Computed values

* Pd2Si (P-62m), antimony interstitial defect (Sb_i): optB86b-vdW on r²SCAN geometries (remark: not checked against measurements; a lower, disordered structure isn't counted) solution energy of Sb relative to bulk Sb 1.23 eV